Calculated properties

| crystal | symmetry | functional | remark | enthalpy of mixing ΔH_mix from the Cmmm end members Sc4CSe3 and Sc4CS3 [meV/atom] |
|---|---|---|---|---|
| Sc4CSeS2 | No. 65 | WC | doubtful: it includes the strain energy of another functional's geometry | -31.97 |